Simulation summary

We ran a learned potential, on slabs that it relaxed and DFT didn't on orthorhombic potassium magnesium tungsten nitride K4MgWN4 (I222) and found that its weighted surface energy ⟨γ⟩ from the Wulff construction (slabs optimised with an ML potential, not with DFT) is 0.74 J/m^2, its relative area of the predominant {hkl} family on the equilibrium crystal shape (ECS), from MLIP-optimized slabs without DFT reoptimization is 34 %, its Wulff shape flatness (MLIP-relaxed slabs, no DFT relaxation) is 1.36, its elongation of the Wulff construction from slabs optimized with a machine learning interatomic potential but not with DFT is 1.46 and its equilibrium morphology sphericity (slabs optimised by ML potential, not by DFT) is 0.89.
When the (121) surface of La2AgCuO2Se2 (Pccm) (slab: large) is calculated with the study of adsorption in HSE06+D4 (starting from r2SCAN's structures), the ΔE_ads(CO) at the HSE06-D4 level is -0.56 eV.
When a neutral Pb vacancy in Pb6La2HfSn2Te13 (P-1) (Pb-rich) is calculated with r2SCAN+rVV10, the energy of formation is 1.63 eV.
We ran HSEsol on triclinic zinc tin oxide ZnSn3O7 (P-1) and found that its computed band gap is 3.05 eV.